First-principles data

We ran r²SCAN, against HSE06's band edges on Ti-site Ni in monoclinic ordered Hf$_{0.25}$Ti$_{0.75}$O$_2$ (P2/c) and found that its E$_C$ − E$_D$ is 3.47 eV, its defect acceptor level above the valence band edge is 1.68 eV and its depth of the deepest CTL from the closest band edge is 1.90 eV.